formula  system  functional  remark  core-level Si 2p binding-energy shift (relative to the same atom without the defect) [eV]
SiO2/Si(111)  Si atom (bonded to 4 Si at 2.36 to 2.42 Å; 2.4 Å from the defect's centre; 1.5 Å into the Si from the interface) at a Si vacancy (charge -1; spin moment 1 μB; 0.9 Å into the Si from the interface) in a stack  PBEsol ΔSCF on HSE06 geometries  atoms' shifts narrowly missed their lab check; one small model of the interface; the mean of any spin-split line; the carrier is trapped on other atoms nearby; the frozen core made Si's shifts 12% too large in test molecules  -0.35
SiO2/4H-SiC(11-20)  Si atom (bonded to 2 O at 1.62 to 1.84 Å and 2 C at 1.85 to 1.87 Å; 1.9 Å from the defect's centre; 0.7 Å into the 4H-SiC from the interface) at a C vacancy (charge +2; 0.8 Å into the 4H-SiC from the interface) in a stack  HSE06 ΔSCF  atoms' shifts narrowly missed their lab check; one small model of the interface; atoms move off their sites; the frozen core made Si's shifts 12% too large in test molecules  2.21
SiO2 on Si0.75Ge0.25(110) pseudomorphic to Si  Si atom (bonded to 3 O at 1.62 to 1.63 Å and 1 Si at 2.55 Å; 1.3 Å from the defect's centre; 5.3 Å into the amorphous SiO2 from the other interface) at an O vacancy (charge 0; 5.5 Å into the amorphous SiO2 from the interface) in a stack  r2SCAN ΔSCF on HSE06 geometries  atoms' shifts narrowly missed their lab check; one small model of the interface; the frozen core made Si's shifts 12% too large in test molecules  -0.61